At the rev-vdW-DF2 level, the splitting of adsorbed Ta(NH₃)F₄ into adsorbed Ta(NH₂)F₄ and one hydrogen adatom on the nitrogen-terminated (101̄1) plane of epsilon-phase TaN shows a breaking N-H bond distance at the TS of 1.30 Å, a modulus of the imaginary harmonic frequency of the transition structure on a rigid slab of 1307 cm⁻¹, a q_ads(TS), net Bader charge of -0.45 e and a ZPE correction to the forward barrier of -0.15 eV.

According to rev-vdW-DF2, the reaction Ti(NH2)I* → Ti(NH)I* + H* on N/Ti-terminated TiN(100) (remark: the barrier may be too low, as DFT didn't follow the whole path) has a breaking N-H bond distance at the TS of 1.41 Å, a modulus of the imaginary harmonic frequency of the transition structure on a rigid slab of 1225 cm⁻¹, a q_ads(TS), net Bader charge of -0.22 e and a ZPE correction to the forward barrier of -0.15 eV.

According to rev-vdW-DF2, the dissociation of adsorbed NH₂NH into adsorbed NHNH and H on Mo(111) has a breaking N-H bond distance at the TS of 1.47 Å, a modulus of the imaginary harmonic frequency of the transition structure on a rigid slab of 1267 cm⁻¹, a q_ads(TS), net Bader charge of -0.89 e and a ZPE correction to the forward barrier of -0.23 eV.

At the rev-vdW-DF2 level, bond cleavage in MoO(NH₃)Cl₂* yielding MoO(NH₂)Cl₂* and H* on the Mo/N-terminated (001) facet of β-phase Mo₂N shows a breaking N-H bond distance at the TS of 1.29 Å, a modulus of the imaginary harmonic frequency of the transition structure on a rigid slab of 1033 cm⁻¹, a q_ads(TS), net Bader charge of -1.13 e and a ZPE correction to the forward barrier of -0.16 eV.

According to rev-vdW-DF2, the reaction CH2NH* → CH2N* + H* on Si/Ti-terminated C54-TiSi2(131) (axes a < b < c) has a breaking N-H bond distance at the TS of 1.60 Å, a modulus of the imaginary harmonic frequency of the transition structure on a rigid slab of 508 cm⁻¹, a q_ads(TS), net Bader charge of -1.45 e and a ZPE correction to the forward barrier of -0.20 eV.